Relaxed structures from a DFT study of the reaction Si4H10(g) → Si2H5* + Si2H5* (dissociative adsorption) at neighbouring atoms of two dimers in one row (bare Si and bare Si) on otherwise H-covered Si(001)-2×1

They can include metastable forms and reference structures, such as a clean host or a free molecule. Learned potentials proposed many of the starting structures, and made any amorphous part.

A slab (H56Si116), relaxed in r2SCAN+rVV10 with the first 64 atoms held:
172
Lattice="15.3748 0 0 0 15.3748 0 0 0 27.5" pbc="T T F"
H 1.922 0.789 6
H 5.766 0.789 6
H 9.609 0.789 6
H 13.453 0.789 6
H 1.922 3.055 6
H 5.766 3.055 6
H 9.609 3.055 6
H 13.453 3.055 6
H 1.922 4.633 6
H 5.766 4.633 6
H 9.609 4.633 6
H 13.453 4.633 6
H 1.922 6.899 6
H 5.766 6.899 6
H 9.609 6.899 6
H 13.453 6.899 6
H 1.922 8.476 6
H 5.766 8.476 6
H 9.609 8.476 6
H 13.453 8.476 6
H 1.922 10.742 6
H 5.766 10.742 6
H 9.609 10.742 6
H 13.453 10.742 6
H 1.922 12.32 6
H 5.766 12.32 6
H 9.609 12.32 6
H 13.453 12.32 6
H 1.922 14.586 6
H 5.766 14.586 6
H 9.609 14.586 6
H 13.453 14.586 6
Si 1.922 1.922 6.968
Si 5.766 1.922 6.968
Si 9.609 1.922 6.968
Si 13.453 1.922 6.968
Si 1.922 5.766 6.968
Si 5.766 5.766 6.968
Si 9.609 5.766 6.968
Si 13.453 5.766 6.968
Si 1.922 9.609 6.968
Si 5.766 9.609 6.968
Si 9.609 9.609 6.968
Si 13.453 9.609 6.968
Si 1.922 13.453 6.968
Si 5.766 13.453 6.968
Si 9.609 13.453 6.968
Si 13.453 13.453 6.968
Si 0 1.922 8.327
Si 3.844 1.922 8.327
Si 7.687 1.922 8.327
Si 11.531 1.922 8.327
Si 0 5.766 8.327
Si 3.844 5.766 8.327
Si 7.687 5.766 8.327
Si 11.531 5.766 8.327
Si 0 9.609 8.327
Si 3.844 9.609 8.327
Si 7.687 9.609 8.327
Si 11.531 9.609 8.327
Si 0 13.453 8.327
Si 3.844 13.453 8.327
Si 7.687 13.453 8.327
Si 11.531 13.453 8.327
Si 7.655 0 9.688
Si 11.559 0 9.685
Si 15.34 0 9.685
Si 3.873 3.843 9.683
Si 7.651 3.845 9.684
Si 11.56 3.846 9.687
Si 15.341 3.843 9.682
Si 3.877 7.687 9.683
Si 7.656 7.687 9.684
Si 11.569 7.684 9.678
Si 15.345 7.687 9.682
Si 3.875 11.533 9.682
Si 7.653 11.531 9.685
Si 11.564 11.532 9.683
Si 15.343 11.533 9.683
Si 3.882 15.373 9.689
Si 9.616 7.691 10.949
Si 1.919 3.841 10.959
Si 9.601 3.84 10.965
Si 1.923 7.688 10.958
Si 1.922 11.534 10.958
Si 9.61 11.544 10.955
Si 1.923 15.372 10.956
Si 9.607 15.366 10.966
Si 5.762 3.836 11.124
Si 13.453 3.838 11.123
Si 5.767 7.695 11.126
Si 13.455 7.689 11.12
Si 5.759 11.543 11.123
Si 13.455 11.538 11.121
Si 5.771 15.363 11.14
Si 13.449 15.371 11.124
Si 1.92 1.918 12.273
Si 9.606 1.917 12.279
Si 1.919 5.765 12.272
Si 9.614 5.777 12.277
Si 1.924 9.611 12.273
Si 9.63 9.613 12.259
Si 9.591 13.449 12.294
Si 1.923 13.453 12.278
Si 5.766 1.918 12.532
Si 13.45 1.918 12.526
Si 5.746 5.765 12.517
Si 13.463 5.763 12.515
Si 5.762 9.621 12.517
Si 13.459 9.614 12.515
Si 13.436 13.454 12.53
Si 5.791 13.444 12.557
Si 7.801 9.75 13.728
Si 0.106 1.918 13.765
Si 3.732 1.916 13.768
Si 7.795 1.903 13.776
Si 11.421 1.909 13.77
Si 7.767 5.727 13.77
Si 0.11 5.765 13.768
Si 3.726 5.763 13.771
Si 11.438 5.754 13.76
Si 0.107 9.609 13.759
Si 3.734 9.616 13.772
Si 11.439 9.654 13.755
Si 7.814 13.366 13.823
Si 11.408 13.434 13.776
Si 0.097 13.457 13.758
Si 3.74 13.452 13.772
Si 8.484 7.756 14.706
Si 10.869 7.707 14.936
Si 0.712 3.839 14.984
Si 3.119 3.836 14.985
Si 8.42 3.825 15.001
Si 10.827 3.838 14.988
Si 0.716 7.69 14.985
Si 3.126 7.689 14.986
Si 0.693 11.535 14.976
Si 3.094 11.537 14.982
Si 10.746 11.529 15.004
Si 8.394 15.342 14.989
Si 0.714 15.371 14.986
Si 3.122 15.371 14.991
Si 10.804 15.362 14.987
Si 8.329 11.5 15.225
H 5.595 9.822 15.887
H 7.977 7.914 16.337
H 11.402 11.513 16.349
H 0.175 0 16.379
H 3.654 0.003 16.387
H 7.885 0.017 16.393
H 11.344 0.002 16.38
H 0.18 3.842 16.379
H 3.646 3.832 16.382
H 7.881 3.852 16.394
H 11.359 3.852 16.383
H 0.185 7.691 16.381
H 3.665 7.677 16.38
H 11.254 7.698 16.379
H 0.162 11.528 16.372
H 3.587 11.541 16.395
H 5.93 13.235 16.537
Si 5.978 10.133 17.291
Si 7.853 8.803 17.672
Si 6.262 12.412 17.726
H 9.182 9.449 17.798
H 4.886 9.552 18.138
H 7.624 12.716 18.226
H 6.411 6.182 18.591
H 5.285 12.775 18.797
H 8.792 6.1 19.06
Si 7.579 6.955 19.084
H 7.321 7.413 20.472

A slab (H56Si116), relaxed in r2SCAN+rVV10 with the first 64 atoms held:
172
Lattice="15.3748 0 0 0 15.3748 0 0 0 27.5" pbc="T T F"
H 1.922 0.789 6
H 5.766 0.789 6
H 9.609 0.789 6
H 13.453 0.789 6
H 1.922 3.055 6
H 5.766 3.055 6
H 9.609 3.055 6
H 13.453 3.055 6
H 1.922 4.633 6
H 5.766 4.633 6
H 9.609 4.633 6
H 13.453 4.633 6
H 1.922 6.899 6
H 5.766 6.899 6
H 9.609 6.899 6
H 13.453 6.899 6
H 1.922 8.476 6
H 5.766 8.476 6
H 9.609 8.476 6
H 13.453 8.476 6
H 1.922 10.742 6
H 5.766 10.742 6
H 9.609 10.742 6
H 13.453 10.742 6
H 1.922 12.32 6
H 5.766 12.32 6
H 9.609 12.32 6
H 13.453 12.32 6
H 1.922 14.586 6
H 5.766 14.586 6
H 9.609 14.586 6
H 13.453 14.586 6
Si 1.922 1.922 6.968
Si 5.766 1.922 6.968
Si 9.609 1.922 6.968
Si 13.453 1.922 6.968
Si 1.922 5.766 6.968
Si 5.766 5.766 6.968
Si 9.609 5.766 6.968
Si 13.453 5.766 6.968
Si 1.922 9.609 6.968
Si 5.766 9.609 6.968
Si 9.609 9.609 6.968
Si 13.453 9.609 6.968
Si 1.922 13.453 6.968
Si 5.766 13.453 6.968
Si 9.609 13.453 6.968
Si 13.453 13.453 6.968
Si 0 1.922 8.327
Si 3.844 1.922 8.327
Si 7.687 1.922 8.327
Si 11.531 1.922 8.327
Si 0 5.766 8.327
Si 3.844 5.766 8.327
Si 7.687 5.766 8.327
Si 11.531 5.766 8.327
Si 0 9.609 8.327
Si 3.844 9.609 8.327
Si 7.687 9.609 8.327
Si 11.531 9.609 8.327
Si 0 13.453 8.327
Si 3.844 13.453 8.327
Si 7.687 13.453 8.327
Si 11.531 13.453 8.327
Si 3.876 0 9.684
Si 7.654 0 9.685
Si 11.565 0 9.683
Si 15.344 0 9.684
Si 3.877 3.844 9.685
Si 7.654 3.844 9.685
Si 11.563 3.844 9.684
Si 15.342 3.844 9.684
Si 3.876 7.687 9.683
Si 7.654 7.687 9.684
Si 11.564 7.687 9.683
Si 15.342 7.687 9.683
Si 3.876 11.531 9.685
Si 7.654 11.532 9.685
Si 11.563 11.531 9.684
Si 15.343 11.531 9.684
Si 1.923 -0.001 10.96
Si 9.611 0.003 10.956
Si 1.922 3.843 10.958
Si 9.609 3.845 10.959
Si 1.921 7.685 10.957
Si 9.61 7.685 10.956
Si 1.922 11.532 10.96
Si 9.608 11.532 10.959
Si 5.764 0.001 11.128
Si 13.454 0.002 11.123
Si 5.766 3.843 11.129
Si 13.453 3.845 11.124
Si 5.764 7.685 11.125
Si 13.453 7.685 11.123
Si 5.765 11.533 11.128
Si 13.453 11.53 11.124
Si 1.922 1.922 12.274
Si 9.61 1.923 12.275
Si 1.922 5.765 12.274
Si 9.608 5.766 12.276
Si 1.92 9.607 12.272
Si 9.612 9.607 12.272
Si 1.925 13.453 12.278
Si 9.612 13.456 12.273
Si 5.764 1.921 12.532
Si 13.454 1.924 12.524
Si 5.764 5.766 12.531
Si 13.453 5.765 12.527
Si 5.759 9.608 12.524
Si 13.455 9.606 12.523
Si 5.758 13.455 12.532
Si 13.457 13.453 12.522
Si 0.107 1.924 13.765
Si 3.732 1.921 13.771
Si 7.798 1.924 13.77
Si 11.425 1.925 13.765
Si 0.108 5.765 13.767
Si 3.732 5.766 13.77
Si 7.797 5.767 13.771
Si 11.422 5.766 13.768
Si 0.108 9.606 13.765
Si 3.73 9.604 13.767
Si 7.791 9.594 13.759
Si 11.427 9.603 13.764
Si 0.108 13.452 13.766
Si 3.732 13.453 13.783
Si 7.794 13.47 13.762
Si 11.429 13.457 13.762
Si 8.432 11.533 14.922
Si 0.708 0.001 14.985
Si 3.114 0.004 14.993
Si 8.421 0.006 14.991
Si 10.826 0.002 14.986
Si 0.716 3.844 14.988
Si 3.124 3.844 14.99
Si 8.407 3.845 14.99
Si 10.815 3.845 14.988
Si 0.715 7.686 14.987
Si 3.122 7.686 14.991
Si 8.406 7.685 14.998
Si 10.815 7.687 14.991
Si 0.711 11.528 14.985
Si 3.117 11.523 14.986
Si 10.832 11.531 14.977
H 5.695 13.551 16.245
H 0.17 0.001 16.378
H 3.632 0.019 16.393
H 7.9 0.005 16.389
H 11.361 0 16.38
H 0.178 3.843 16.38
H 3.659 3.844 16.383
H 7.871 3.843 16.384
H 11.352 3.844 16.381
H 0.176 7.687 16.38
H 3.655 7.687 16.385
H 7.866 7.689 16.388
H 11.354 7.69 16.383
H 0.175 11.527 16.378
H 3.642 11.5 16.381
H 7.894 11.484 16.384
H 11.33 11.53 16.384
Si 5.829 13.45 17.727
H 5.736 8.118 18.111
Si 7.606 12.028 18.238
H 8.907 12.755 18.255
H 4.565 12.909 18.281
H 6.054 14.816 18.263
H 4.392 10.091 18.449
Si 5.39 9.19 19.085
Si 7.238 10.448 19.721
H 8.439 9.601 19.983
H 4.742 8.534 20.251

A slab (H56Si116), relaxed in r2SCAN+rVV10 with the first 64 atoms held:
172
Lattice="15.3748 0 0 0 15.3748 0 0 0 27.5" pbc="T T F"
H 1.922 0.789 6
H 5.766 0.789 6
H 9.609 0.789 6
H 13.453 0.789 6
H 1.922 3.055 6
H 5.766 3.055 6
H 9.609 3.055 6
H 13.453 3.055 6
H 1.922 4.633 6
H 5.766 4.633 6
H 9.609 4.633 6
H 13.453 4.633 6
H 1.922 6.899 6
H 5.766 6.899 6
H 9.609 6.899 6
H 13.453 6.899 6
H 1.922 8.476 6
H 5.766 8.476 6
H 9.609 8.476 6
H 13.453 8.476 6
H 1.922 10.742 6
H 5.766 10.742 6
H 9.609 10.742 6
H 13.453 10.742 6
H 1.922 12.32 6
H 5.766 12.32 6
H 9.609 12.32 6
H 13.453 12.32 6
H 1.922 14.586 6
H 5.766 14.586 6
H 9.609 14.586 6
H 13.453 14.586 6
Si 1.922 1.922 6.968
Si 5.766 1.922 6.968
Si 9.609 1.922 6.968
Si 13.453 1.922 6.968
Si 1.922 5.766 6.968
Si 5.766 5.766 6.968
Si 9.609 5.766 6.968
Si 13.453 5.766 6.968
Si 1.922 9.609 6.968
Si 5.766 9.609 6.968
Si 9.609 9.609 6.968
Si 13.453 9.609 6.968
Si 1.922 13.453 6.968
Si 5.766 13.453 6.968
Si 9.609 13.453 6.968
Si 13.453 13.453 6.968
Si 0 1.922 8.327
Si 3.844 1.922 8.327
Si 7.687 1.922 8.327
Si 11.531 1.922 8.327
Si 0 5.766 8.327
Si 3.844 5.766 8.327
Si 7.687 5.766 8.327
Si 11.531 5.766 8.327
Si 0 9.609 8.327
Si 3.844 9.609 8.327
Si 7.687 9.609 8.327
Si 11.531 9.609 8.327
Si 0 13.453 8.327
Si 3.844 13.453 8.327
Si 7.687 13.453 8.327
Si 11.531 13.453 8.327
Si 7.656 0 9.688
Si 11.56 0 9.687
Si 15.34 -0.001 9.686
Si 3.871 3.843 9.681
Si 7.65 3.845 9.683
Si 11.559 3.846 9.686
Si 15.339 3.843 9.683
Si 3.878 7.687 9.684
Si 7.657 7.686 9.683
Si 11.57 7.684 9.679
Si 15.344 7.687 9.684
Si 3.876 11.533 9.681
Si 7.654 11.532 9.684
Si 11.566 11.534 9.681
Si 15.341 11.532 9.684
Si 3.883 15.373 9.69
Si 9.617 7.693 10.949
Si 1.918 3.84 10.958
Si 9.601 3.839 10.963
Si 1.924 7.687 10.96
Si 1.922 11.534 10.956
Si 9.614 11.551 10.951
Si 1.922 15.37 10.957
Si 9.608 15.365 10.966
Si 5.759 3.834 11.122
Si 13.45 3.838 11.124
Si 5.769 7.694 11.125
Si 13.454 7.693 11.125
Si 5.76 11.545 11.121
Si 13.453 11.538 11.124
Si 5.773 15.362 11.139
Si 13.449 15.366 11.128
Si 9.632 9.62 12.249
Si 1.918 1.917 12.273
Si 9.605 1.917 12.277
Si 1.917 5.762 12.274
Si 9.612 5.775 12.273
Si 1.924 9.612 12.271
Si 1.923 13.451 12.28
Si 9.588 13.45 12.296
Si 5.766 1.918 12.53
Si 13.447 1.915 12.526
Si 5.742 5.762 12.512
Si 13.456 5.765 12.516
Si 5.775 9.622 12.514
Si 13.453 9.619 12.524
Si 13.434 13.449 12.541
Si 5.798 13.444 12.556
Si 7.815 9.786 13.721
Si 0.103 1.914 13.764
Si 3.731 1.915 13.766
Si 7.795 1.9 13.774
Si 11.418 1.907 13.77
Si 7.762 5.725 13.761
Si 0.103 5.761 13.765
Si 3.726 5.755 13.776
Si 11.431 5.757 13.764
Si 0.108 9.617 13.761
Si 3.744 9.62 13.76
Si 11.426 9.667 13.765
Si 7.816 13.35 13.83
Si 0.103 13.449 13.766
Si 3.745 13.449 13.765
Si 11.4 13.428 13.783
Si 8.471 7.764 14.665
Si 10.856 7.713 14.941
Si 0.705 3.837 14.984
Si 3.11 3.83 14.989
Si 8.42 3.824 14.995
Si 10.825 3.837 14.986
Si 0.704 7.69 14.976
Si 3.107 7.694 14.959
Si 0.72 11.531 14.99
Si 3.129 11.532 14.99
Si 10.706 11.534 15.018
Si 8.388 15.336 14.984
Si 0.716 15.369 14.986
Si 3.125 15.367 14.986
Si 10.799 15.361 14.988
Si 8.28 11.507 15.289
H 5.936 9.023 16.051
H 8.084 7.891 16.34
H 0.182 0.001 16.381
H 3.658 0.003 16.382
H 7.872 0.009 16.386
H 11.337 0.006 16.381
H 0.172 3.84 16.379
H 3.633 3.822 16.388
H 7.887 3.847 16.39
H 11.354 3.851 16.382
H 0.187 7.689 16.378
H 3.625 7.704 16.364
H 11.212 7.702 16.391
H 0.183 11.523 16.384
H 3.669 11.519 16.384
H 11.388 11.516 16.35
H 5.596 5.552 16.525
Si 6.772 8.384 17.096
Si 5.865 6.335 17.76
H 2.767 5.969 18.408
H 9.028 10.089 18.537
H 6.884 5.617 18.572
H 6.806 11.135 18.615
Si 7.575 9.875 18.721
Si 3.905 6.715 19
H 3.583 8.165 19.012
H 7.348 9.25 20.054
H 4.114 6.268 20.401
